Relaxed structures from a DFT study of these cases:
- Al on In's site with added F near the interface of amorphous HfO2 on amorphous In2O3
- Al on In's site near the interface of amorphous HfO2 on amorphous In2O3

They can include metastable forms and reference structures, such as a clean host or a free molecule. Learned potentials proposed many of the starting structures, and made any amorphous part.

A periodic cell (AlFHf40In51O158, charge +1), relaxed in r2SCAN:
251
Lattice="11 0 0 0 11 0 0 0 26.2338" pbc="T T T"
O 10.869 9.501 0.019
O 9.557 7.115 0.231
Hf 7.732 8.117 0.211
Hf 5.853 5.343 0.316
O 5.852 9.421 0.278
O 0.055 4.595 0.474
In 1.927 5.646 0.461
O 1.034 0.844 0.597
O 4.091 6.265 0.561
In 9.806 0.264 0.688
O 7.69 0.98 0.804
O 2.744 3.651 1.043
O 2.729 9.676 1.11
In 4.208 8.234 1.183
In 5.729 0.307 1.434
In 0.743 2.911 1.478
O 3.789 1.26 1.628
O 6.716 7.019 1.645
O 8.707 9.363 1.618
In 10.798 8.262 1.881
O 9.858 2.026 1.963
O 5.921 4.381 2.043
O 1.577 7.119 2.013
In 7.856 2.881 2.157
In 2.115 0.133 2.477
In 4.264 3.116 2.679
O 6.062 1.899 2.823
O 1.087 4.626 3.085
O 0.266 10.069 3.113
O 4.331 7.609 3.223
O 5.778 10.113 3.24
O 1.238 1.856 3.308
In 7.574 8.989 3.27
O 8.285 4.57 3.397
In 6.111 5.967 3.529
In 2.469 6.364 3.72
O 9.995 7.379 3.688
In 10.212 5.265 3.776
O 4.105 4.969 3.938
In 10.307 1.431 4.049
O 8.336 1.876 4.226
In 6.565 0.701 4.545
O 7.098 7.511 4.532
O 2.747 10.587 4.543
O 3.598 2.47 4.634
In 4.299 9.065 4.744
In 1.664 3.366 4.767
O 8.126 10.188 4.939
O 10.518 3.423 5.104
In 0.877 9.581 5.087
O 2.281 7.985 5.167
In 8.109 3.675 5.463
O 6.448 5.118 5.559
O 1.656 5.379 5.62
In 8.938 7.568 5.61
O 6.238 2.403 5.677
In 4.718 3.883 5.785
O 10.903 0.526 5.86
O 9.43 5.577 5.912
O 5.164 10.712 6.033
In 3.321 0.898 6.187
O 10.422 8.878 6.503
O 4.667 7.991 6.566
O 1.786 2.383 6.699
In 9.137 10.645 6.688
In 2.768 6.757 6.903
In 0.017 4.728 6.958
In 6.041 6.433 7.209
O 4.224 5.259 7.331
O 7.692 7.87 7.271
O 8.172 2.779 7.372
O 4.33 2.372 7.459
Al 0.62 1.314 7.622
O 1.891 10.882 7.645
In 6.333 1.717 7.679
In 5.751 9.486 7.822
F 10.61 2.826 7.932
O 7.475 10.89 8.006
O 1.612 4.925 8.286
O 10.326 0.185 8.421
O 1.619 7.639 8.359
In 2.949 3.428 8.568
In 0.425 9.286 8.565
O 7.202 5.298 8.713
O 10.143 5.838 8.807
O 4.718 10.987 8.937
In 8.336 7.116 9.123
O 5.807 7.799 9.065
In 8.534 3.475 9.258
O 1.509 1.961 9.408
O 6.523 2.472 9.649
O 9.591 8.82 9.617
In 2.733 0.2 9.657
O 10.037 4.813 9.895
In 1.368 6.181 9.891
In 8.725 10.851 9.928
In 5.925 4.551 10.208
O 3.957 4.091 10.257
O 1.411 9.822 10.43
O 9.344 1.939 10.58
In 5.634 0.851 10.726
O 6.779 10.07 10.763
In 0.342 2.792 11.038
O 3.048 7.072 11.037
In 5.798 8.095 11.087
O 7.875 7.337 11.172
O 3.677 0.939 11.38
O 7.691 4.324 11.37
O 0.32 7.09 11.443
O 1.521 4.602 11.451
O 5.588 6.04 11.709
In 9.645 8.29 11.796
In 3.578 5.304 12.043
In 1.888 8.522 11.979
O 9.087 10.343 11.984
In 8.241 2.651 12.421
O 6.708 1.248 12.452
O 10.195 3.652 12.748
O 1 1.614 12.766
In 7.538 5.916 12.778
In 0.102 5.502 12.919
In 3.089 2.111 12.966
O 4.417 3.652 13.146
O 5.808 8.735 13.095
In 7.168 10.337 13.154
O 0.182 9.02 13.299
O 9.386 6.821 13.417
O 3.148 8.983 13.543
In 10.312 10.896 13.553
O 9.237 1.624 14.006
O 3.877 6.074 14.12
O 7.189 3.601 14.216
O 1.502 4.053 14.207
O 3.644 0.986 14.604
Hf 0.144 2.663 14.557
O 6.477 6.169 14.568
O 8.793 9.468 14.577
O 0.707 6.473 14.713
Hf 4.593 8.05 14.702
Hf 5.337 4.334 14.846
In 2.258 10.402 14.793
O 6.873 0.393 15.125
Hf 10.411 8.025 15.127
O 0.52 0.556 15.151
Hf 2.359 5.543 15.508
Hf 7.924 2.237 15.605
O 9.69 3.658 15.617
O 1.183 8.848 15.705
O 6.282 8.524 15.769
O 3.541 3.896 15.922
O 3.882 9.74 16.058
Hf 4.916 0.628 16.198
O 9.14 6.529 16.219
O 5.875 2.624 16.259
O 3.359 7.202 16.303
Hf 7.12 6.867 16.489
Hf 8.041 10.082 16.464
O 9.134 0.833 16.566
O 0.9 2.488 16.569
O 5.696 5.359 16.733
O 9.969 9.28 16.843
Hf 9.389 4.745 17.265
Hf 0.091 0.832 17.399
O 1.702 5.093 17.366
Hf 2.274 8.549 17.361
O 8.044 3.241 17.461
O 6.25 10.754 17.485
O 3.641 1.184 17.621
Hf 2.555 3.166 17.652
O 7.788 8.387 17.773
O 1.468 10.433 17.872
Hf 6.245 3.986 18.024
O 0.655 7.512 18.102
O 7.652 5.623 18.253
O 4.388 3.466 18.55
O 10.589 4.476 18.783
Hf 9.92 8.644 18.811
O 8.495 10.394 18.803
O 1.481 1.714 18.938
O 10.064 1.597 19.041
Hf 6.575 9.7 19.132
O 3.16 9.086 19.167
O 5.825 7.864 19.344
Hf 2.911 0.184 19.368
Hf 1.19 5.858 19.357
O 3.126 6.315 19.543
O 2.119 3.928 19.637
O 9.05 7.226 19.894
O 4.954 10.727 19.924
Hf 0.221 2.961 20.143
O 6.13 4.474 20.087
Hf 7.145 6.418 20.205
O 10.497 9.931 20.247
Hf 8.943 0.613 20.435
Hf 4.085 3.684 20.527
Hf 4.019 7.711 20.473
O 7.199 1.814 20.597
O 0.496 7.448 20.621
O 3.666 1.722 20.774
O 7.197 10.261 21.06
O 0.271 4.928 21.188
O 1.915 10.789 21.207
O 8.425 5.153 21.282
O 9.573 2.504 21.362
Hf 5.619 0.793 21.544
O 5.469 6.676 21.463
Hf 0.846 9.122 21.711
Hf 7.445 3.507 21.839
Hf 9.904 6.547 21.837
O 1.083 2.492 22.001
O 3.187 4.725 21.987
O 7.801 7.606 21.997
O 2.793 8.121 22.012
O 5.365 2.865 22.156
O 9.327 0.142 22.391
O 10.025 8.541 22.629
O 4.248 10.945 22.742
Hf 2.451 1.079 22.835
Hf 8.055 9.574 22.896
Hf 1.316 4.454 23.019
O 6.446 4.814 23.184
O 0.715 6.493 23.166
Hf 10.205 1.813 23.322
Hf 6.432 6.842 23.337
O 6.777 0.351 23.538
O 8.191 2.792 23.531
Hf 4.438 4.404 23.624
O 6.153 8.867 23.619
O 2.989 2.828 23.83
O 1.179 9.078 23.805
O 0.797 0.634 23.857
O 9.307 6.282 23.886
O 4.521 6.463 23.895
O 10.761 3.68 24.039
Hf 2.622 7.338 23.959
O 2.506 5.233 24.526
Hf 5.033 10.326 24.535
Hf 10.495 7.893 24.672
O 8.601 9.009 24.791
O 3.136 0.43 24.873
O 3.544 8.89 24.976
O 9.322 1.156 25.07
Hf 7.407 1.832 25.14
O 6.928 6.584 25.34
In 9.465 4.824 25.402
O 5.039 3.822 25.479
O 5.487 1.096 25.624
O 1.313 7.384 25.591
Hf 1.749 10.118 25.562
In 3.553 2.228 25.898
O 7.808 3.737 26.218

A periodic cell (AlFHf40In51O158, charge +1), relaxed in r2SCAN:
251
Lattice="11 0 0 0 11 0 0 0 26.2338" pbc="T T T"
O 10.834 9.486 -0.002
O 9.504 7.101 0.233
Hf 7.703 8.114 0.195
Hf 5.727 5.362 0.31
O 5.82 9.436 0.252
In 9.698 0.206 0.534
In 1.829 5.57 0.501
O 1.083 0.814 0.596
O 3.966 6.257 0.62
O 7.613 1.004 0.737
O 10.864 4.583 0.723
O 2.655 3.609 1.088
In 4.224 8.261 1.146
O 2.574 9.55 1.171
In 5.732 0.296 1.443
O 8.645 9.449 1.526
In 0.69 2.789 1.609
O 3.784 1.23 1.657
O 6.665 7.051 1.671
O 9.82 1.816 1.88
In 10.8 8.386 1.868
O 5.921 4.319 1.961
In 7.88 2.842 2.099
O 1.118 6.753 2.281
In 2.152 0.075 2.54
In 4.268 3.097 2.731
O 6.08 1.887 2.841
In 10.26 5.495 3.08
O 0.916 4.285 3.234
O 8.358 4.616 3.17
O 4.11 7.706 3.155
In 7.635 8.874 3.242
O 0.295 9.977 3.246
O 5.866 10.08 3.225
O 1.081 1.644 3.423
O 9.572 7.512 3.401
In 6.397 5.788 3.505
In 10.128 0.786 3.829
In 2.554 6.315 3.819
O 4.294 4.99 3.927
O 8.467 1.976 4.149
In 6.654 0.719 4.526
O 2.861 10.566 4.544
O 6.997 7.495 4.588
O 3.567 2.479 4.678
In 4.404 9.042 4.725
O 8.352 10.308 4.702
In 1.533 3.135 4.886
O 2.326 7.907 5.267
O 9.743 5.492 5.43
In 1.11 9.629 5.371
In 8.392 3.64 5.476
O 6.685 5.029 5.55
In 9.02 7.399 5.503
O 1.889 5.224 5.608
O 6.379 2.403 5.689
O 10.806 0.408 5.789
In 4.805 3.88 5.779
O 10.605 3.055 5.934
O 5.273 10.714 5.977
In 3.402 0.831 6.294
O 10.478 8.735 6.456
O 4.747 8.035 6.584
In 9.095 10.342 6.695
O 1.794 2.136 6.88
In 0.15 4.895 6.901
In 2.873 6.737 6.995
In 6.18 6.489 7.059
O 7.837 7.964 7.136
Al 0.047 1.683 7.153
O 4.413 5.326 7.281
O 4.407 2.439 7.433
O 8.343 2.842 7.462
O 2.135 10.406 7.484
In 6.471 1.823 7.69
In 5.744 9.553 7.806
O 7.498 10.903 7.967
O 10.318 0.286 8.269
O 1.743 4.964 8.266
O 9.993 6.011 8.345
O 1.624 7.593 8.402
F 10.806 2.959 8.463
In 0.496 9.315 8.526
In 2.952 3.35 8.613
O 7.267 5.388 8.668
O 4.736 0.077 8.857
O 6.012 7.876 9.037
In 8.3 7.265 9.093
In 8.711 3.667 9.307
In 2.753 0.142 9.585
O 9.631 8.913 9.569
O 6.585 2.518 9.663
O 10.1 5.311 9.671
O 1.898 2.02 9.846
In 1.375 6.164 9.922
In 8.802 10.949 9.894
In 5.987 4.609 10.126
O 4.027 4.14 10.234
O 1.383 9.852 10.421
O 9.4 2.007 10.602
In 5.676 0.874 10.674
O 6.824 10.112 10.74
O 3.115 7.106 11.043
In 0.423 2.739 11.122
In 5.822 8.128 11.077
O 7.92 7.417 11.176
O 7.808 4.397 11.302
O 3.788 0.58 11.448
O 1.522 4.637 11.467
O 0.38 7.145 11.482
O 5.647 6.053 11.683
In 9.702 8.348 11.772
In 3.622 5.305 12.018
In 1.938 8.569 11.96
O 9.124 10.398 11.961
O 6.721 1.297 12.427
In 8.257 2.697 12.402
O 10.227 3.676 12.742
In 3.207 1.964 12.835
In 7.576 5.974 12.753
O 1.073 1.616 12.857
In 0.138 5.537 12.956
O 4.373 3.625 13.138
O 5.813 8.757 13.086
In 7.168 10.375 13.107
O 0.208 9.073 13.316
O 9.42 6.859 13.414
O 3.14 8.986 13.574
In 10.289 10.916 13.592
O 9.245 1.664 14.004
O 3.905 6.07 14.127
O 7.171 3.602 14.187
O 1.442 4.142 14.257
O 3.646 0.989 14.604
Hf 0.163 2.688 14.571
O 6.509 6.168 14.552
O 8.778 9.497 14.56
O 0.728 6.539 14.744
Hf 4.591 8.068 14.698
Hf 5.323 4.341 14.819
In 2.24 10.423 14.797
O 6.858 0.412 15.112
Hf 10.412 8.053 15.12
O 0.5 0.566 15.199
Hf 2.366 5.569 15.524
Hf 7.917 2.253 15.593
O 9.674 3.674 15.62
O 1.17 8.885 15.737
O 6.283 8.537 15.761
O 3.529 3.907 15.929
O 3.868 9.76 16.079
Hf 4.9 0.647 16.196
O 9.138 6.542 16.226
O 5.863 2.644 16.251
O 3.363 7.231 16.307
Hf 8.013 10.093 16.449
Hf 7.117 6.87 16.47
O 9.11 0.842 16.565
O 0.879 2.517 16.588
O 5.684 5.371 16.709
O 9.94 9.289 16.84
Hf 9.378 4.754 17.264
Hf 0.075 0.839 17.394
O 1.708 5.122 17.386
Hf 2.269 8.57 17.369
O 8.025 3.257 17.458
O 6.235 10.764 17.476
O 3.617 1.201 17.621
Hf 2.542 3.18 17.649
O 7.758 8.39 17.782
O 1.45 10.445 17.896
Hf 6.222 4.001 18.007
O 0.646 7.534 18.136
O 7.626 5.636 18.25
O 4.37 3.479 18.558
O 10.575 4.491 18.793
Hf 9.886 8.652 18.802
O 8.47 10.399 18.802
O 1.458 1.725 18.945
O 10.04 1.601 19.04
Hf 6.546 9.709 19.123
O 3.135 9.083 19.2
Hf 2.884 0.196 19.37
Hf 1.176 5.87 19.371
O 5.796 7.878 19.381
O 3.119 6.298 19.596
O 2.093 3.934 19.65
O 9.046 7.219 19.9
O 4.93 10.754 19.905
Hf 0.196 2.967 20.137
O 6.109 4.486 20.086
Hf 7.124 6.428 20.196
O 10.47 9.912 20.256
Hf 8.914 0.615 20.425
Hf 4.049 3.705 20.528
Hf 3.991 7.716 20.512
O 7.169 1.814 20.592
O 0.501 7.433 20.671
O 3.625 1.737 20.782
O 7.163 10.257 21.054
O 0.238 4.925 21.217
O 1.884 10.782 21.214
O 9.545 2.511 21.35
O 8.392 5.163 21.289
Hf 5.584 0.798 21.535
O 5.444 6.66 21.486
Hf 0.823 9.116 21.737
Hf 7.408 3.514 21.819
Hf 9.879 6.543 21.842
O 1.036 2.494 22.018
O 3.143 4.717 22.017
O 7.778 7.609 22.002
O 2.776 8.105 22.074
O 5.33 2.869 22.157
O 9.294 0.139 22.377
O 10.005 8.534 22.646
O 4.208 10.931 22.723
Hf 2.413 1.072 22.833
Hf 8.024 9.57 22.883
Hf 1.28 4.44 23.043
O 6.412 4.797 23.206
O 0.674 6.479 23.227
Hf 10.168 1.82 23.294
Hf 6.409 6.825 23.34
O 6.723 0.35 23.513
O 8.168 2.798 23.497
Hf 4.405 4.38 23.63
O 6.125 8.855 23.622
O 0.752 0.613 23.84
O 2.949 2.811 23.85
O 9.258 6.261 23.894
O 4.492 6.436 23.941
O 1.155 9.034 23.859
Hf 2.59 7.314 24.02
O 10.755 3.658 24.121
Hf 5.003 10.331 24.516
O 2.455 5.208 24.571
Hf 10.464 7.857 24.681
O 8.576 8.999 24.785
O 3.105 0.404 24.86
O 9.235 1.132 24.992
O 3.519 8.869 25.041
Hf 7.329 1.859 25.099
In 9.424 4.806 25.424
O 6.857 6.578 25.361
O 4.97 3.811 25.498
O 5.422 1.099 25.601
Hf 1.73 10.122 25.589
O 1.264 7.327 25.686
In 3.479 2.199 25.926
O 7.79 3.699 26.172

A periodic cell (AlFHf40In51O158, charge -1), relaxed in r2SCAN:
251
Lattice="11 0 0 0 11 0 0 0 26.2338" pbc="T T T"
O 10.861 9.505 0.013
O 9.536 7.128 0.232
Hf 7.718 8.124 0.207
Hf 5.825 5.356 0.298
O 5.836 9.444 0.28
O 0.017 4.597 0.472
In 1.899 5.647 0.468
O 4.06 6.282 0.548
O 1.026 0.842 0.595
In 9.793 0.266 0.695
O 7.661 1.003 0.819
O 2.717 3.654 1.023
O 2.726 9.674 1.117
In 4.221 8.24 1.199
In 5.707 0.325 1.459
In 0.722 2.908 1.479
O 3.767 1.273 1.629
O 6.658 7.034 1.617
O 8.681 9.403 1.589
In 10.791 8.29 1.874
O 9.842 2.015 1.964
O 5.873 4.393 2.017
O 1.544 7.114 2.02
In 7.828 2.877 2.15
In 2.111 0.134 2.49
In 4.237 3.133 2.673
O 6.032 1.919 2.855
O 1.05 4.603 3.028
O 0.264 10.073 3.11
O 4.3 7.624 3.239
O 5.776 10.133 3.243
O 1.224 1.853 3.306
O 8.237 4.59 3.309
In 7.59 9.034 3.273
In 6.08 5.984 3.511
In 10.168 5.288 3.632
O 9.902 7.411 3.601
In 2.446 6.384 3.73
O 4.067 4.971 3.914
In 10.276 1.439 4.058
O 8.309 1.933 4.223
O 7.051 7.548 4.494
O 2.75 10.602 4.543
In 6.547 0.728 4.583
O 3.617 2.468 4.63
In 1.662 3.368 4.748
In 4.282 9.062 4.783
O 8.143 10.26 4.907
O 10.507 3.414 5.058
In 0.877 9.626 5.109
O 2.251 8.003 5.19
In 8.083 3.728 5.456
O 6.406 5.154 5.533
O 1.592 5.411 5.523
In 8.899 7.565 5.591
O 9.363 5.574 5.663
O 10.865 0.519 5.847
O 6.289 2.417 5.763
In 4.716 3.875 5.786
O 5.155 10.703 6.021
In 3.349 0.905 6.225
O 10.398 8.864 6.465
O 1.8 2.353 6.648
O 4.592 8.027 6.636
In 9.11 10.598 6.714
In 10.898 4.747 6.801
In 2.667 6.741 6.934
O 4.157 5.28 7.247
In 5.961 6.468 7.221
O 7.615 8.004 7.175
O 4.348 2.399 7.493
O 8.171 3.097 7.504
Al 0.621 1.315 7.601
O 1.876 10.856 7.609
In 6.442 1.899 7.803
F 10.617 2.823 7.846
In 5.732 9.542 7.856
O 7.458 10.971 8.019
O 1.546 4.937 8.105
O 10.315 0.187 8.4
O 9.809 5.904 8.391
O 1.52 7.613 8.409
In 0.429 9.332 8.55
In 2.918 3.485 8.566
O 7.104 5.389 8.709
O 4.644 10.938 9.01
In 8.191 7.248 9.066
O 5.921 7.855 9.088
O 1.505 1.949 9.332
In 8.899 3.939 9.265
In 0.596 6.051 9.539
O 9.596 8.838 9.608
In 2.704 0.233 9.691
O 6.431 2.406 9.79
In 8.66 10.872 9.984
O 3.994 4.336 10.09
In 6.014 4.446 10.216
O 10.619 4.385 10.388
O 1.375 9.845 10.431
O 9.326 1.823 10.59
In 5.519 0.83 10.83
O 6.706 10.058 10.815
In 0.341 2.573 11.078
O 7.908 4.308 11.24
O 7.924 7.345 11.177
In 5.682 8.019 11.154
O 3.578 7.386 11.262
O 3.555 1.117 11.413
O 0.544 6.984 11.372
O 5.755 5.906 11.747
In 9.75 8.223 11.711
O 1.907 4.189 11.844
In 1.995 8.513 11.901
In 3.681 5.379 11.951
O 9.034 10.226 12.054
In 8.286 2.579 12.358
O 6.7 1.232 12.487
In 0.252 5.286 12.731
In 7.683 5.848 12.716
O 0.895 1.419 12.824
O 10.217 3.536 12.939
In 2.93 2.384 13.013
O 4.526 3.694 13.124
In 7.147 10.312 13.142
O 5.823 8.701 13.181
O 0.21 8.945 13.179
O 9.558 6.708 13.302
In 10.351 10.833 13.53
O 3.099 9.064 13.573
O 9.181 1.507 14.02
O 7.233 3.562 14.116
O 4.017 6.08 14.175
O 1.583 3.814 14.392
O 0.889 6.367 14.473
O 3.599 1.082 14.6
Hf 0.085 2.568 14.644
O 6.777 6.076 14.573
Hf 4.521 8.102 14.724
Hf 5.423 4.362 14.775
O 8.927 9.302 14.777
In 2.221 10.477 14.79
Hf 10.489 7.804 14.932
O 6.886 0.333 15.13
O 0.453 0.493 15.225
Hf 2.436 5.481 15.487
Hf 7.902 2.245 15.562
O 9.657 3.627 15.65
O 1.077 8.799 15.675
O 6.154 8.433 15.868
O 3.62 3.893 15.959
O 3.83 9.778 16.049
Hf 4.905 0.657 16.145
O 5.884 2.638 16.202
O 9.301 6.524 16.213
O 3.294 7.213 16.298
Hf 7.188 6.881 16.426
Hf 8.143 10.149 16.521
O 9.085 0.948 16.614
O 0.849 2.427 16.666
O 5.712 5.43 16.692
O 10.142 9.762 17.185
Hf 9.393 4.729 17.273
O 1.69 5.085 17.336
Hf 2.227 8.565 17.321
Hf 0.033 0.713 17.467
O 7.992 3.276 17.457
O 6.23 10.73 17.457
O 3.676 1.216 17.622
Hf 2.538 3.122 17.616
O 7.968 8.416 17.712
O 1.625 10.474 17.807
Hf 6.211 4.042 17.976
O 0.64 7.517 18.116
O 7.667 5.664 18.227
O 4.379 3.482 18.546
O 10.58 4.469 18.803
Hf 9.957 8.66 18.855
O 8.387 10.449 18.908
O 1.471 1.651 19.014
O 10.036 1.588 19.092
Hf 6.531 9.722 19.12
O 3.159 9.04 19.159
Hf 2.918 0.173 19.342
Hf 1.188 5.839 19.333
O 5.852 7.854 19.314
O 2.097 3.902 19.608
O 3.137 6.246 19.579
O 9.039 7.222 19.929
O 4.939 10.747 19.915
Hf 0.218 2.941 20.141
O 6.134 4.491 20.064
Hf 7.152 6.421 20.183
O 10.508 9.954 20.274
Hf 8.897 0.641 20.476
Hf 4.071 3.702 20.504
Hf 4.015 7.687 20.453
O 7.178 1.833 20.632
O 0.491 7.456 20.61
O 3.67 1.736 20.78
O 7.116 10.271 21.117
O 0.275 4.935 21.188
O 1.944 10.766 21.22
O 8.415 5.164 21.304
O 9.558 2.53 21.393
Hf 5.587 0.81 21.54
O 5.475 6.679 21.455
Hf 0.858 9.116 21.717
Hf 9.899 6.556 21.829
Hf 7.434 3.524 21.853
O 1.069 2.489 22.01
O 3.165 4.722 21.985
O 7.792 7.627 22.015
O 2.803 8.101 22.007
O 5.35 2.895 22.161
O 9.297 0.152 22.42
O 10.024 8.549 22.633
Hf 2.438 1.076 22.83
O 4.248 10.957 22.757
Hf 8.03 9.58 22.904
Hf 1.304 4.459 23.012
O 6.439 4.823 23.201
O 0.713 6.506 23.161
Hf 10.193 1.822 23.334
Hf 6.42 6.85 23.328
O 8.174 2.804 23.548
O 6.771 0.356 23.596
Hf 4.426 4.402 23.61
O 6.137 8.868 23.649
O 2.979 2.825 23.828
O 1.184 9.077 23.808
O 0.782 0.633 23.854
O 9.307 6.287 23.887
O 4.508 6.462 23.888
O 10.752 3.686 24.043
Hf 2.615 7.335 23.964
O 2.489 5.234 24.524
Hf 5.025 10.335 24.556
Hf 10.483 7.896 24.669
O 8.593 9.017 24.796
O 3.121 0.43 24.876
O 3.535 8.891 24.981
O 9.311 1.173 25.09
Hf 7.386 1.829 25.145
O 6.923 6.589 25.33
In 9.434 4.822 25.393
O 5.013 3.829 25.469
O 5.46 1.114 25.646
O 1.296 7.383 25.594
Hf 1.747 10.114 25.57
In 3.532 2.233 25.894
O 7.777 3.75 26.211

A periodic cell (AlFHf40In51O158, net moment 1 μB), relaxed in r2SCAN:
251
Lattice="11 0 0 0 11 0 0 0 26.2338" pbc="T T T"
O 10.859 9.513 0.013
O 9.534 7.138 0.235
Hf 7.715 8.13 0.206
Hf 5.824 5.359 0.301
O 5.835 9.45 0.28
O 0.016 4.6 0.468
In 1.896 5.651 0.465
O 4.059 6.284 0.546
O 1.022 0.85 0.596
In 9.788 0.272 0.695
O 7.658 1.013 0.819
O 2.716 3.66 1.025
O 2.719 9.68 1.12
In 4.214 8.246 1.187
In 5.705 0.331 1.457
In 0.719 2.914 1.476
O 3.767 1.279 1.629
O 6.658 7.042 1.62
O 8.676 9.41 1.591
In 10.78 8.299 1.873
O 9.839 2.022 1.967
O 5.871 4.399 2.023
O 1.531 7.119 2.016
In 7.827 2.881 2.154
In 2.108 0.143 2.488
In 4.235 3.135 2.674
O 6.033 1.923 2.861
O 1.04 4.61 3.033
O 0.251 10.091 3.112
O 4.292 7.622 3.229
O 5.764 10.137 3.243
O 1.224 1.862 3.308
O 8.238 4.586 3.325
In 7.571 9.029 3.263
In 6.061 5.992 3.51
In 10.162 5.301 3.638
O 9.896 7.422 3.607
In 2.436 6.386 3.72
O 4.056 4.97 3.921
In 10.278 1.439 4.053
O 8.312 1.925 4.239
O 7.035 7.55 4.496
O 2.74 10.608 4.546
In 6.545 0.728 4.582
O 3.613 2.468 4.638
In 1.66 3.376 4.747
In 4.272 9.065 4.767
O 8.128 10.242 4.914
O 10.504 3.417 5.071
In 0.867 9.626 5.101
O 2.241 8.007 5.178
In 8.083 3.733 5.459
O 6.396 5.155 5.534
O 1.591 5.413 5.525
In 8.886 7.584 5.581
O 9.362 5.591 5.68
O 6.29 2.422 5.765
In 4.712 3.876 5.788
O 10.865 0.536 5.858
O 5.146 10.7 6.018
In 3.344 0.911 6.221
O 10.389 8.879 6.469
O 4.58 8.014 6.619
O 1.798 2.372 6.666
In 9.104 10.619 6.704
In 10.889 4.736 6.798
In 2.667 6.743 6.916
In 5.95 6.466 7.209
O 7.603 8 7.175
O 4.144 5.263 7.277
O 4.349 2.395 7.505
O 8.178 3.119 7.521
Al 0.61 1.322 7.593
O 1.867 10.87 7.613
In 6.454 1.92 7.8
In 5.729 9.543 7.827
F 10.62 2.833 7.887
O 7.453 10.985 8.019
O 1.528 4.947 8.103
O 10.304 0.201 8.407
O 9.773 5.859 8.445
O 1.51 7.629 8.382
In 2.909 3.496 8.545
In 0.415 9.344 8.533
O 7.057 5.39 8.72
O 4.641 10.919 9.008
In 8.159 7.246 9.066
O 5.902 7.871 9.08
In 8.909 3.945 9.301
O 1.509 1.953 9.362
In 0.587 6.089 9.51
O 9.581 8.839 9.592
In 2.701 0.222 9.672
O 6.396 2.431 9.789
In 8.654 10.872 9.966
O 3.892 4.303 10.183
In 5.953 4.448 10.206
O 1.357 9.85 10.424
O 10.712 4.389 10.458
O 9.289 1.85 10.577
In 5.526 0.822 10.801
O 6.715 10.063 10.816
In 0.302 2.488 11.085
In 5.661 8.048 11.135
O 7.902 4.325 11.24
O 7.904 7.367 11.173
O 0.526 7.005 11.347
O 3.563 7.392 11.263
O 3.568 1.057 11.414
O 5.743 5.923 11.718
In 9.733 8.249 11.69
In 1.989 8.531 11.897
In 3.708 5.42 12.034
O 1.91 4.219 12.112
O 9.03 10.246 12.051
In 8.258 2.591 12.368
O 6.676 1.244 12.482
In 0.095 5.329 12.651
In 7.637 5.88 12.704
O 0.912 1.386 12.814
O 10.227 3.51 12.942
In 3.032 2.276 13.027
O 4.558 3.678 13.129
In 7.13 10.325 13.131
O 5.825 8.699 13.173
O 0.207 8.912 13.175
O 9.519 6.724 13.282
O 3.099 9.045 13.582
In 10.33 10.781 13.565
O 9.204 1.501 14.012
O 7.253 3.557 14.127
O 4.022 6.082 14.172
O 1.71 3.718 14.257
O 0.845 6.265 14.462
O 3.632 1.019 14.613
Hf 0.086 2.521 14.61
O 6.758 6.069 14.573
Hf 4.541 8.105 14.731
Hf 5.438 4.342 14.793
O 8.968 9.291 14.794
In 2.227 10.439 14.821
Hf 10.497 7.77 14.932
O 6.917 0.324 15.128
O 0.458 0.467 15.214
Hf 2.442 5.505 15.491
Hf 7.916 2.232 15.567
O 9.695 3.607 15.642
O 1.084 8.749 15.676
O 3.598 3.894 15.938
O 6.178 8.433 15.863
O 3.846 9.749 16.066
Hf 4.928 0.639 16.172
O 5.888 2.628 16.198
O 9.298 6.503 16.191
O 3.302 7.195 16.296
Hf 7.197 6.874 16.436
Hf 8.171 10.143 16.538
O 9.114 0.949 16.606
O 0.908 2.429 16.587
O 5.718 5.415 16.698
O 10.172 9.782 17.211
Hf 9.408 4.716 17.26
O 1.683 5.082 17.319
Hf 2.24 8.552 17.344
O 8.005 3.268 17.442
Hf 0.059 0.719 17.458
O 6.255 10.721 17.459
O 3.701 1.217 17.629
Hf 2.548 3.126 17.625
O 7.999 8.402 17.703
O 1.653 10.473 17.78
Hf 6.231 4.039 17.991
O 0.643 7.512 18.116
O 7.682 5.655 18.227
O 4.386 3.5 18.536
O 10.59 4.457 18.79
Hf 9.973 8.661 18.874
O 8.393 10.441 18.905
O 1.479 1.664 18.971
O 10.053 1.582 19.083
Hf 6.538 9.718 19.134
O 3.165 9.047 19.162
Hf 2.932 0.173 19.347
Hf 1.184 5.841 19.342
O 5.86 7.849 19.304
O 2.105 3.906 19.606
O 3.127 6.269 19.555
O 9.038 7.229 19.934
O 4.948 10.743 19.917
Hf 0.223 2.941 20.141
O 6.141 4.489 20.066
Hf 7.158 6.422 20.19
O 10.513 9.965 20.285
Hf 8.905 0.642 20.473
Hf 4.08 3.697 20.505
Hf 4.019 7.686 20.457
O 7.182 1.833 20.626
O 0.484 7.469 20.602
O 3.675 1.735 20.767
O 7.125 10.27 21.114
O 0.278 4.939 21.176
O 1.944 10.774 21.209
O 8.422 5.164 21.303
O 9.564 2.529 21.385
O 5.478 6.683 21.451
Hf 5.599 0.808 21.552
Hf 0.862 9.123 21.724
Hf 9.899 6.561 21.836
Hf 7.438 3.525 21.853
O 1.078 2.493 22
O 3.173 4.726 21.974
O 7.793 7.626 22.018
O 2.802 8.105 22.003
O 5.353 2.893 22.159
O 9.294 0.158 22.42
O 10.025 8.555 22.636
Hf 2.439 1.081 22.831
O 4.242 10.957 22.752
Hf 8.033 9.583 22.906
Hf 1.308 4.463 23.008
O 0.718 6.509 23.149
O 6.439 4.827 23.194
Hf 10.191 1.825 23.335
Hf 6.419 6.855 23.333
O 8.178 2.81 23.547
O 6.762 0.368 23.578
Hf 4.427 4.407 23.609
O 6.139 8.875 23.647
O 2.979 2.831 23.823
O 1.187 9.083 23.809
O 0.782 0.637 23.85
O 9.311 6.293 23.891
O 4.507 6.468 23.883
O 10.755 3.692 24.034
Hf 2.614 7.34 23.964
O 2.491 5.238 24.518
Hf 5.023 10.34 24.554
Hf 10.481 7.905 24.674
O 8.592 9.025 24.798
O 3.12 0.438 24.876
O 3.534 8.895 24.986
O 9.307 1.178 25.089
Hf 7.383 1.842 25.147
O 6.922 6.592 25.331
In 9.435 4.823 25.389
O 5.015 3.834 25.468
O 5.46 1.117 25.642
O 1.293 7.383 25.59
Hf 1.745 10.124 25.572
In 3.532 2.241 25.893
O 7.776 3.755 26.212
